First-principles data

1. gas-phase dissociative electron attachment e⁻ + MoCpF2 → MoCpF⁻ + F: r²SCAN-D4//ωB97X-D3(BJ) (remark: not checked against measurements; a ground state's spin is unsure) 0 K thermochemical limit for the reaction 4.52 eV
2. aqueous [Cu(H₂PO₄)₂(H₂O)₄] complex, octahedral, doublet, ligand bound by 2 phosphoryl O, protonated at phosphoryl O ×4; ligand, in any protonation state: phosphate: ωB97M-V/SMD//B3LYP-D4 with no outer waters lowest Wiberg bond order from Cu to the ligand's phosphoryl O 0.20, highest Wiberg bond order from Cu to the ligand's phosphoryl O 0.22, min. Cu–O(aqua) Wiberg bond order (WBO) 0.06, max. WBI(Cu–OH2) 0.18
3. an isolated pair of neutral Rh and Hf atoms, lowest electronic state found, head-on collision, by centre-of-mass energy: scalar-relativistic MP2 (remark: not checked against measurements; lacks spin-orbit coupling, which matters here; less sure, as one determinant describes the pair poorly) apsis of the collision at 100 eV 1.140 Å
4. polar orthorhombic (Pca21) HfO₂ with Lu on 6.25% of the cation sites and compensating vacancies on 1.56% of the O sites, (001) thin film under 0% biaxial strain, one quasirandom Hf₃₀Lu₂O₆₃ supercell: DFT (LDA) (remark: not checked against measurements) calculated E_gap (counting any defect levels) 3.37 eV
5. gas-phase EI fragmentation AlCl₂(OSiH₃) + e⁻ → [AlCl(OSiH₃)]⁺ + Cl + 2e⁻: ωB97M-V//ωB97X-D3(BJ) (remark: not checked against measurements) 0 K thermochemical limit for the reaction 12.43 eV
6. Ce-substituted Pca2₁ HfO₂, 9.38% of cation sites, zero stress, single Hf₂₉Ce₃O₆₄ SQS, lowest-energy unconstrained switching path found, 32 f.u. reversed: r²SCAN+rVV10 transition-state cell volume normalized per cation site 33.58 Å³, calculated E_gap (at the transition state) 2.30 eV
7. the gas-phase dissociation WO2H(OiPr) → WO2(OiPr) + H: B2GP-PLYP-D3(BJ)//ωB97X-D3(BJ) (remark: not checked against measurements) BDE(0 K) 3.45 eV
8. free-standing (101) slab of polar orthorhombic (Pca21) HfO₂ with 8 cation layers, top and bottom surfaces each with 3 adsorbed H₂O per 36 Å² cell, polar direction c: PBEsol on r²SCAN+rVV10 geometries (remark: not checked against measurements) bulk energy of the parent phase with respect to monoclinic P21/c bulk 60.0 meV per cation
9. α-cristobalite SiO₂(101) (4.9 single silanols per nm²) with adsorbed CF₃, coverage 0.61 per nm², reacted: split into CHOF2 (with OH from the surface, unbound) and F (on Si), 1 C-F bond opened: HSE06-D3//r²SCAN+rVV10 (remark: the same calculation in r2SCAN+rVV10 missed its lab check; other products may be lower) adsorption energy with surface reaction, referenced to the gas-phase molecule (exothermic negative) -1.09 eV
10. gallium phosphide (GaP), Ga vacancy (V(Ga)), charge -2, spin 1/2, about C3v symmetry, nucleus: P with 3 Ga at 2.35 to 2.36 Å, with the most spin: DD-PBE0 on HSE06 geometries net spin within the atom's Voronoi cell 0.559 electrons
11. amorphous InGaZnO₄, O atom (bonded to 2 In and 1 Ga; 3.93 Å from the defect) at interstitial H (charge -1; as H on metal; nearest metals Zn at 1.7 Å, In at 1.9 Å, Zn at 2.7 Å, In at 2.9 Å and Ga at 3.3 Å): HSE06 on r²SCAN geometries (remark: such values missed their lab check; a learned potential made the glass; usually not the lowest form at this charge; includes a lasting rearrangement of the glass) ¹⁷O quadrupolar coupling constant C_Q 6.01 MHz
12. aluminum nitride (AlN), Al vacancy (V(Al)), spin-polarized, total moment 3 μB at charge state 0 and 2 μB at charge state -1: hybrid DFT (HSE06) (remark: such energies were too low in their lab check) vertical emission energy for radiative electron capture at charge state 0 2.95 eV, vertical electron photoionization energy of the defect in charge state -1 4.22 eV, vertical luminescence energy for valence-band hole capture, initial defect charge -1 1.37 eV, vertical absorption energy for exciting a valence band electron to the defect at charge 0 2.64 eV